Computed values

crystal & space group & system & theory & result & experiment \\
\hline
VIrSi & Pnma & - & GGA-PBE & unit-cell parameter a 6.188 angstrom; length of lattice vector b 3.774 angstrom; unit-cell edge length c 7.142 angstrom & - \\
monoclinic CoZrNb$_{2}$O$_{8}$ & P2, No. 3 & - & PBE+U & heat of formation -3.0 eV per atom & - \\
cubic ZrTi$_{3}$N$_{4}$ & Pm-3m, No. 221 & - & r2SCAN meta-GGA & heat of formation -1.9 eV per atom & - \\
orthorhombic CrMoN$_{2}$ & Pmm2, No. 25 & under biaxial strain of -1.5% in the (001) plane & GGA-PBE & DOS near E$_{F}$ (about ±0.2 eV) 0.629 states/eV per atom; mean Fermi speed 3.428 10⁵ m/s; strain energy 10.65 meV atom⁻¹; avg. in-plane stress (+ = tension) -12.48 GPa & - \\
tetragonal LaTeCl & P4/nmm, No. 129 & -2.4% uniaxial deformation along [110] & AM05 & hole conductivity effective mass (directional harmonic mean) 0.502 mₑ & - \\
Tl12NFBr8 & P4/m & +1.5% shear strain between [001] and [100] & SevenNet-l3i5 (machine-learned potential) & strain energy 0.135 meV atom⁻¹; shearing stress (τ) 0.084 GPa & - \\
MnTe & P63/mmc & +0.5% biaxial strain in the (11-20) plane & DFT-LDA & magnetic moment per atom 0.0 μB per atom & - \\
dhcp Pd & - & - & EAM (force field) & Hill-averaged shear modulus G$_{H}$ 49.38 GPa; Hill-averaged Young's modulus 136.5 GPa; elastic tensor component C$_{11}$ 273.6 GPa; elastic tensor component C$_{12}$ 172.4 GPa; elastic tensor component C$_{13}$ 140.8 GPa; elastic tensor component C$_{33}$ 287.5 GPa & Pd (Fm-3m): shear modulus 50 GPa, Young's modulus 121 GPa (isotropic mean value) \\